First-principles data

Q: What does DFT-r2SCAN give for Cr₄ZnC₂As (P6̄m2)?
A: The Vzz at the As nucleus is -12.1 ×10²¹ V/m², the asymmetry parameter of the electric field gradient at As is 0.00, the absolute value of eQV_zz/h at the arsenic nucleus is 91.1 MHz and the highest zero-field quadrupole resonance frequency of the As nuclei is 45.5 MHz.